Simulation summary

HSE06 on r2SCAN+rVV10 geometries gives wurtzite AlN with Sc on 41.7% of the cation sites, with the dopants filling whole columns along c (stress-free, Al28Sc20N48 cell) (remark: this method missed its lab check) a calculated bandgap (counting any defect levels) of 4.18 eV.

HSE06 on r2SCAN+rVV10 geometries gives wurtzite Al0.83Sc0.17N doped with 4.17% Lu on the cation sites (stress-free, one quasi-random Al38Sc8Lu2N48 cell, lowest unconstrained path found for polarization reversal in 48 formula units) a calculated bandgap (at the transition state) of 4.39 eV.

HSE06 on r2SCAN+rVV10 geometries predicts that Ca-substituted polar orthorhombic Hf0.5Zr0.5O2 with Ca on 3.12% of cation sites and 1.56% of the O sites vacant to compensate it (stress-free, one quasi-random Zr16Hf15CaO63 cell, uniform polarization reversal with the polar and spacer layers swapping roles) (remark: the band's highest image may be no saddle; another path to the same state is lower) has a calculated bandgap (at the transition state) of 5.25 eV.

GGA-PBEsol predicts that 6.25% Ce-substituted polar orthorhombic ZrO2 (Pca21) with layer-by-layer dopant filling of adjacent cation planes normal to b (stress-free, Zr30Ce2O64 cell) (remark: not checked against measurements) has a calculated bandgap (counting any defect levels) of 2.12 eV.

HSE06 on r2SCAN+rVV10 geometries predicts that the α-PbO2-type polymorph of TiO2 with 1 Sr-for-Ti and 2 F-for-O substitutions in 8 f.u. (lowest arrangement found, stress-free, space group P1) (remark: not checked against measurements; the α-PbO2-type cell is partly reconstructed; the α-PbO2-type cell's phonons weren't tested) has a calculated bandgap of 4.45 eV.

r²SCAN gives polar orthorhombic Hf0.5Zr0.5O2 with Ce substituting for 6.25% of the cations (clamped to the polar phase's (001) plane at 0% biaxial strain, in its own lowest orientation, one quasi-random Hf15Zr15Ce2O64 cell) (remark: not checked against measurements) a calculated bandgap (counting any defect levels) of 2.33 eV.

r²SCAN predicts that zinc-blende GaN co-doped with 4.17% Be on the cation sublattice and 4.17% O on the anion sublattice (stress-free, one quasi-random Ga46Be2N46O2 cell) (remark: the same calculation in HSE06 missed its lab check) has a calculated bandgap (counting any defect levels) of 2.24 eV.

HSE gives tetragonal (P42/nmc) Hf0.5Zr0.5O2 (stress-free, one quasi-random Hf16Zr16O64 cell) a calculated bandgap of 5.97 eV.

r2SCAN+rVV10 predicts that Y-substituted polar orthorhombic Hf0.5Zr0.5O2 with Y on 6.25% of cation sites and 1.56% of the O sites vacant to compensate it ((001) film at -1% biaxial strain, one quasi-random Hf15Zr15Y2O63 cell) (remark: not checked against measurements) has a calculated bandgap (counting any defect levels) of 3.80 eV.

r²SCAN gives Ba-substituted polar orthorhombic HfO2 with Ba on 3.12% of cation sites and 1.56% of the O sites vacant to compensate it (clamped to the polar phase's (001) plane at -2% biaxial strain, in its own lowest orientation, one quasi-random Hf31BaO63 cell) (remark: not checked against measurements) a calculated bandgap (counting any defect levels) of 4.57 eV.

HSE06 on r2SCAN+rVV10 geometries gives the 8-formula-unit brookite TiO2 cell containing 2 In in place of Ti and 1 vacant O site (lowest arrangement found, stress-free, space group P-1) (remark: not checked against measurements; the brookite cell's phonons weren't tested) a calculated bandgap of 4.74 eV.

HSE gives wurtzite Al0.75Sc0.25N doped with 50% Ga on the cation sites (stress-free, one quasi-random Ga24Sc12Al12N48 cell) (remark: this method missed its lab check) a calculated bandgap (counting any defect levels) of 4.08 eV.

HSE06 on r2SCAN+rVV10 geometries predicts that polar Pca2₁ HfO2 with cation-site fractions of 12.5% In and 12.5% Nb (stress-free, one quasi-random Hf24In4Nb4O64 cell, uniform polarization reversal with the polar and spacer layers swapping roles) has a calculated bandgap (at the transition state) of 4.95 eV.

DFT-LDA gives a bilayer of WSSe (Se-W-S from the bottom) on WSSe (S-W-Se from the bottom) in AbA CbC stacking (sites lettered from the bottom, anions in capitals) (remark: not checked against measurements) a calculated bandgap of 1.52 eV.

DD-PBE0 on r2SCAN+rVV10 geometries gives Y-doped rutile TiO2 with 2 Y replacing Ti and 1 O vacancy per 8 formula units (lowest arrangement found, (001) film at 0% biaxial strain, space group Imm2) (remark: not checked against measurements) a calculated bandgap of 4.26 eV.

HSE06 on r2SCAN+rVV10 geometries gives Sc-substituted polar orthorhombic Hf0.5Zr0.5O2 with Sc on 6.25% of cation sites and 1.56% of the O sites vacant to compensate it ((001) film at +1% biaxial strain, one quasi-random Hf15Zr15Sc2O63 cell, uniform polarization reversal through the tetragonal structure) a calculated bandgap (at the transition state) of 5.48 eV.

DD-PBE0 on r2SCAN+rVV10 geometries gives rutile TiO2 with 2 Al for Ti and 1 O vacancy in 16 formula units (lowest arrangement found, (001) film at -2% biaxial strain, space group Fmm2) (remark: not checked against measurements; the rutile cell can't hold a distortion that may lower it) a calculated bandgap of 3.33 eV.

r2SCAN+rVV10 gives Al-doped rutile TiO2 with 2 Al replacing Ti and 1 O vacancy per 8 formula units (lowest arrangement found, (110) film at +1% biaxial strain, space group Cm) (remark: not checked against measurements) a calculated bandgap of 2.57 eV.

HSE06 on r2SCAN+rVV10 geometries predicts that In-doped layered hexagonal Ga0.75Sc0.25N (8.33% of cation sites, layers held flat) (stress-free, one quasi-random Ga32Sc12In4N48 cell) (remark: this method missed its lab check) has a calculated bandgap (counting any defect levels) of 2.61 eV.

DFT-LDA predicts that KNbO3 perovskite ((001) film at +2% biaxial strain, space group Amm2) (remark: not checked against measurements) has a calculated bandgap of 2.02 eV.

HSE06 on r2SCAN+rVV10 geometries gives wurtzite-type AlN with Sc substituting 16.7% of the cations in c-axis-oriented columns (stress-free, Al40Sc8N48 cell, lowest unconstrained path found for polarization reversal in 48 formula units) a calculated bandgap (at the transition state) of 4.33 eV.

HSE06 on r2SCAN+rVV10 geometries gives wurtzite AlN with Ti on 4.17% of the cation sites and C on 4.17% of the anion sites (stress-free, one quasi-random Al46Ti2C2N46 cell, lowest unconstrained path found for polarization reversal in 48 formula units) a calculated bandgap (at the transition state) of 4.68 eV.

DFT-LDA predicts that tetragonal (P42/nmc) HfO2 with Be on 3.12% of the cation sites and compensating vacancies on 1.56% of the O sites (clamped to the polar phase's (001) plane at -2% biaxial strain, in its own lowest orientation, one quasi-random Hf31BeO63 cell) (remark: not checked against measurements; the tetragonal cell is distorted, and is tetragonal only on average) has a calculated bandgap (counting any defect levels) of 4.21 eV.

HSE06 on r2SCAN+rVV10 geometries predicts that wurtzite GaN with Si on 18.8% of the cation sites and compensating vacancies on 6.25% of the cation sites (stress-free, one quasi-random Ga36Si9N48 cell, lowest unconstrained path found for polarization reversal in 48 formula units) has a calculated bandgap (at the transition state) of 3.00 eV.